Calculated properties

Compound, Space group, Case, Functional, Remark, Result
BeHg2MgTe4, I-4, -, hybrid DFT (HSE06), -, lowest optical-branch frequency at the BZ center (negative for an imaginary mode) 32.05 cm-1
CsK2BiF6, R3, -, r2SCAN+rVV10, doubtful, harmonic mean of the directional hole effective masses 8.742 m0
Ag5InF8, I-4, -, DFT (r2SCAN), -, lowest optical-branch frequency at the BZ center (negative for an imaginary mode) 31.81 cm-1
InGa3NAs3, Cm, -, DFT-PBEsol, -, average volume per atom 21 Å³/atom
CuAgCdGeS2Te2, C2, on the lattice of CuAgCdSiS2Te2, GW (G₀W₀@HSE06), -, theoretical bandgap 0.9 eV
Cs2RbRhCl6, Fm-3m, -, DFT (r2SCAN), -, harmonic mean of the directional hole effective masses 4.335 m0
Na2YBiTe4, P2/m, -, DFT (r2SCAN), -, lowest optical-branch frequency at the BZ center (negative for an imaginary mode) 39.80 cm-1; ⟨ε_∞⟩ 8.628; long-wavelength refractive index n_∞ averaged over polarisation directions 2.937
zinc sulfide, P3m1, biaxially strained by +2.4% in the (0001) plane, SevenNet-l3i5 (machine-learned potential), -, energy difference ΔE with respect to the unstrained lattice 9.554 meV/atom; ⟨σ_∥⟩ (tension positive) 3.040 GPa
AuAsSe, Cm, -, MS2, -, D(E) averaged from about 0.2 eV below to about 0.2 eV above E_F 0.297 states/eV per atom
B3N2P, I-4m2, "-2.4% uniaxial strain along [110], other dimensions held", hybrid DFT (HSE06), -, theoretical minimum vertical band gap 2.513 eV
Zr4CN3, Pmmm, -, PET-OMAD-S (machine-learned potential), -, G_VRH 141.0 GPa; E_VRH 351.8 GPa; ν (Hill average) 0.247; polycrystalline longitudinal sound velocity 7.619 km s⁻¹; transverse elastic wave velocity in the polycrystal 4.415 km s⁻¹; Debye temperature (elastic) 636.9 K
CaHe2TiF6, Fm-3m, -, DFT (r2SCAN), without LO-TO splitting, maximum zone-center phonon frequency (no LO-TO splitting) 652 cm-1
TaMo3CN, Imm2, -, AM05, -, theoretical bandgap 0.0 eV
CaCo2O6, P-31m, constrained to the CaIr2O6 lattice, MACE-MPA-0 (machine-learned potential), without LO-TO splitting, maximum zone-center phonon frequency (no LO-TO splitting) 450 cm-1
Mg4P6Sb12S, I-43m, -, MS1, -, D(E) averaged from about 0.4 eV below to about 0.4 eV above E_F 0.366 states/eV per atom
Sr2AuGa3, P-6m2, -, DFT (r2SCAN), -, formation enthalpy -0.6 eV atom⁻¹
MgSc2SeSTe2, P1, -, DFT (r2SCAN), -, average volume per atom 33 Å³/atom
CaMgHfZrN4, P2/m, -, DFT (LDA), doubtful, effective mass of electrons 0.27 m0
Ba3GeSn2O9, P-3m1, -, DFT-PBEsol, -, elastic tensor component C33 301.4 GPa; elastic tensor component C44 97.28 GPa; ν (Hill average) 0.231; polycrystalline longitudinal sound velocity 6.343 km s⁻¹; transverse elastic wave velocity in the polycrystal 3.751 km s⁻¹; Debye temperature (elastic) 522.9 K
HfPtPd2, I4/mmm, -, DFT (r2SCAN), -, ρ(300 K) 11 μΩ-cm
HfZr3H8, I4/mmm, -, PET-OMAD-S (machine-learned potential), -, B_0 137 GPa
Ca2BiInS5, Cmc2_1, -, DFT-PBEsol, -, B_0 51 GPa
Au3NbTe4, P-43m, -, DFT (LDA), -, theoretical minimum vertical band gap 1.162 eV
Ta3PtB4, Pmmm, -, optPBE-vdW, -, formation enthalpy -0.6 eV atom⁻¹
Cd4SnTe5, R-3m, -, DFT-PBEsol, -, lowest optical-branch frequency at the BZ center (negative for an imaginary mode) 31.26 cm-1
SrGa2Bi, P4/mmm, -, DFT (r2SCAN), -, lowest optical-branch frequency at the BZ center (negative for an imaginary mode) -58.51 cm-1
KLiPdO2, C2/m, -, hybrid DFT (HSE06), -, theoretical bandgap 2.8 eV
Rb2NaLiS2, P-4m2, -, DFT-PBEsol, without LO-TO splitting, maximum zone-center phonon frequency (no LO-TO splitting) 306 cm-1
LiSrAs, P4/nmm, constrained to the LiSrP lattice, GAM, -, lowest optical-branch frequency at the BZ center (negative for an imaginary mode) 90.30 cm-1
GaAl3P3N, Pmm2, -, DFT (r2SCAN), -, effective mass of electrons 0.23 m0
8H-silicon carbide, -, under uniaxial strain of +1.5% in the [1-100] direction, PET-OMAD-S (machine-learned potential), -, energy difference ΔE with respect to the unstrained lattice 3.140 meV/atom; applied uniaxial stress (σ > 0 for tension) 6.455 GPa
AgAl7, P2/m, -, hybrid DFT (HSE06), -, lowest optical-branch frequency at the BZ center (negative for an imaginary mode) 70.57 cm-1